With r2SCAN+rVV10, we obtain for the reaction Si-CH3 + NH3 → Si-NH2 + CH4 of one molecule with one Si-CH3 bond in porous organosilicate glass (SiCOH) with a CH3:Si ratio of 2:3 (Si<sub>27</sub>C<sub>18</sub>O<sub>45</sub>H<sub>54</sub> model) (single site chosen for a low-energy transition state: bond length 1.84 Å, Si under attack with 3 O and 1 C neighbors, departing C with 3 H and 1 Si neighbors and angles to the bond of 109°, 112° and 112°) (remark: this method missed its lab check on reaction energies; the glass is a bond-switching model) a ΔG of reaction with the byproduct outgassed at 25 °C, 1 bar per gas of -0.68 eV, a ΔG of reaction with the byproduct outgassed at 400 °C, 1 bar per gas of -0.64 eV and a ΔG of reaction with the byproduct outgassed at 900 °C, 1 bar per gas of -0.59 eV. Calculations on the reaction B-C + H2 → B-H + H-C of one molecule with one B-C bond in a-SiBCN containing 8 at.% H (Si<sub>28</sub>B<sub>24</sub>N<sub>54</sub>C<sub>8</sub>H<sub>10</sub> cell) (single site selected for low E<sub>TS</sub>, d(B–C) = 1.64 Å, attacked B bonded to 1 N + 2 C, leaving C to 2 B + 2 Si at θ = 91°, 117°, 121° from this bond) with r2SCAN+rVV10 (remark: this method missed its lab check on reaction energies; the glass is a bond-switching model; this glass's gap and easiest reactions may be those of defects) yield a reaction free energy (25 °C, 1 bar of each gas) of -0.52 eV, a reaction free energy (400 °C, 1 bar of each gas) of -0.02 eV and a reaction free energy (900 °C, 1 bar of each gas) of 0.67 eV. Calculations on the reaction Si-O + H2O → Si-OH + H-O of one molecule with one Si-O bond in amorphous SiOₓ with x = 1.5 (modelled as Si44O66) (at one 1.65 Å bond picked for a low transition state, with the attacked Si bonded to 3 O and 1 Si, and the leaving O to 2 Si at an angle of 121° to the bond) with r2SCAN+rVV10 (remark: this method missed its lab check on reaction energies; the glass is a bond-switching model) yield a reaction free energy (25 °C, 1 bar of each gas) of 0.33 eV, a reaction free energy (400 °C, 1 bar of each gas) of 0.95 eV and a reaction free energy (900 °C, 1 bar of each gas) of 1.72 eV. Calculations on the reaction Si-O + HF → Si-F + H-O of one molecule with one Si-O bond in borosilicate glass (BSG) with 4 B atoms per 15 Si atoms (Si<sub>30</sub>B<sub>8</sub>O<sub>72</sub> cell) (attack on Si bonded to 4 O, cleaving one typical 1.63 Å bond to O that bridges 2 Si at 126°) with r2SCAN+rVV10 (remark: this method missed its lab check on reaction energies; the glass is a bond-switching model) yield a reaction free energy (25 °C, 1 bar of each gas) of 0.72 eV, a reaction free energy (400 °C, 1 bar of each gas) of 1.28 eV and a reaction free energy (900 °C, 1 bar of each gas) of 1.99 eV. With r2SCAN+rVV10, we obtain for the reaction Si-O + H2O → Si-OH + H-O of one molecule with one Si-O bond in amorphous Si2N2O (at one 1.63 Å bond picked for a low transition state, with the attacked Si bonded to 3 O and 1 N, and the leaving O to 2 Si at an angle of 120° to the bond) (remark: this method missed its lab check on reaction energies; a learned potential made the glass; the attacked bond doesn't fully break) a reaction free energy (25 °C, 1 bar of each gas) of -0.19 eV, a reaction free energy (400 °C, 1 bar of each gas) of 0.44 eV and a reaction free energy (900 °C, 1 bar of each gas) of 1.24 eV. With r2SCAN+rVV10, we obtain for the reaction P=O + HF → P(F)-OH of one molecule with one P=O bond in borophosphosilicate glass with three B and two P to 14 Si (modelled as Si28B6P4O75) (at one 1.46 Å bond picked for a low transition state and for a low product, with the attacked P bonded to 4 O, and the double bond's O to 1 P) (remark: this method missed its lab check on reaction energies; the glass is a bond-switching model) a reaction free energy (25 °C, 1 bar of each gas) of -0.06 eV, a reaction free energy (400 °C, 1 bar of each gas) of 0.55 eV and a reaction free energy (900 °C, 1 bar of each gas) of 1.35 eV. Calculations on the reaction Si-Si + NH3 → Si-NH2 + H-Si of one molecule with one Si-Si bond in hydrogenated amorphous silicon carbide (SiC:H) with 42% H (modelled as Si40C44H60) (at one 2.31 Å bond picked as typical, with the attacked Si bonded to 1 H, 2 C and 1 Si, and the leaving Si to 2 C and 2 Si at angles of 103°, 113° and 114° to the bond) with r2SCAN+rVV10 (remark: this method missed its lab check on reaction energies; the glass is a bond-switching model) yield a reaction free energy (25 °C, 1 bar of each gas) of 1.41 eV, a reaction free energy (400 °C, 1 bar of each gas) of 2.01 eV and a reaction free energy (900 °C, 1 bar of each gas) of 2.75 eV. With r2SCAN+rVV10, we obtain for the reaction Hf-O + H2O → Hf-OH + H-O of one molecule with one Hf-O bond in HfSiO<sub>4</sub> (amorphous) (single typical site: bond length 2.07 Å, Hf under attack with 6 O neighbors, departing O with 3 Hf neighbors and angles to the bond of 98° and 138°) (remark: this method missed its lab check on reaction energies; a learned potential made the glass; other bonds change too; the search is unsure in glasses with a metal; the attacked bond doesn't fully break) a reaction free energy (25 °C, 1 bar of each gas) of 0.28 eV, a reaction free energy (400 °C, 1 bar of each gas) of 0.89 eV and a reaction free energy (900 °C, 1 bar of each gas) of 1.66 eV. Calculations on the reaction Sr-O + H2O → Sr-OH + H-O of one molecule with one Sr-O bond in SrTiO<sub>3</sub> (amorphous) (attack at Sr in 7-fold O coordination, breaking a typical 2.65 Å bond to O, which has 1 Ti and 3 Sr nearest neighbors and bond angles of 101°, 116° and 125° with that bond) with r2SCAN+rVV10 (remark: this method missed its lab check on reaction energies; a learned potential made the glass; other bonds change too; the search is unsure in glasses with a metal) yield a reaction free energy (25 °C, 1 bar of each gas) of -0.01 eV, a reaction free energy (400 °C, 1 bar of each gas) of 0.62 eV and a reaction free energy (900 °C, 1 bar of each gas) of 1.40 eV. Calculations on the reaction Al-O + H2O → Al-OH + H-O of one molecule with one Al-O bond in Al<sub>2</sub>SiO<sub>5</sub> (amorphous) (single typical site: bond length 1.81 Å, Al under attack with 4 O neighbors, departing O with 3 Al neighbors and angles to the bond of 110° and 115°) with r2SCAN+rVV10 (remark: this method missed its lab check on reaction energies; a learned potential made the glass; other bonds change too; the search is unsure in glasses with a metal; the attacked bond doesn't fully break) yield a reaction free energy (25 °C, 1 bar of each gas) of 0.53 eV, a reaction free energy (400 °C, 1 bar of each gas) of 1.16 eV and a reaction free energy (900 °C, 1 bar of each gas) of 1.97 eV. With r2SCAN+rVV10, we obtain for the reaction Si-Si + HF → Si-F + H-Si of one molecule with one Si-Si bond in Si-rich a-SiN:H with 13 at.% H (Si<sub>52</sub>N<sub>56</sub>H<sub>16</sub> model) (at one 2.6 Å bond selected for low transition-state energy, attacked Si coordinated by 2 N and 2 Si, leaving Si by 1 N and 3 Si, its other bonds at 109°, 112° and 126° to the breaking bond) (remark: this method missed its lab check on reaction energies; the glass is a bond-switching model) a reaction free energy (25 °C, 1 bar of each gas) of -1.15 eV, a reaction free energy (400 °C, 1 bar of each gas) of -0.55 eV and a reaction free energy (900 °C, 1 bar of each gas) of 0.22 eV. Calculations on the reaction Ti-O + NH3 → Ti-NH2 + H-O of one molecule with one Ti-O bond in amorphous TiO2 (at one 1.82 Å bond picked as typical, with the attacked Ti bonded to 5 O, and the leaving O to 2 Ti at an angle of 146° to the bond) with r2SCAN+rVV10 (remark: this method missed its lab check on reaction energies; a learned potential made the glass; other bonds change too; the search is unsure in glasses with a metal; the attacked bond doesn't fully break) yield a reaction free energy (25 °C, 1 bar of each gas) of 2.00 eV, a reaction free energy (400 °C, 1 bar of each gas) of 2.66 eV and a reaction free energy (900 °C, 1 bar of each gas) of 3.50 eV.